Computed values

Within r²SCAN+U, MnSnO4 (space group Cmmm) (evaluated at temperature T = 600 K) is found to have a third-order force as a percentage of the second-order force for classical thermal displacements of 19, a 100 × τ_4ph⁻¹/τ_total⁻¹ for heat-carrying modes of 9 and a tunnelling contribution as a percentage of thermal conductivity of 3.
Within r2SCAN, ScAlCO (space group R-3m) (at 600 K) is found to have a third-order force as a percentage of the second-order force for classical thermal displacements of 20, a 100 × τ_4ph⁻¹/τ_total⁻¹ for heat-carrying modes of 9 and a tunnelling contribution as a percentage of thermal conductivity of 7.